Computed values

Calculations on Cr2NiAg (P4/mmm) with r2SCAN yield a volume per atom of 14.2 Å³ per atom.
With LDA, we obtain for TlCuO2 (P63/mmc) a DOS within ~0.2 eV of E_F of 0.665 states/eV per atom.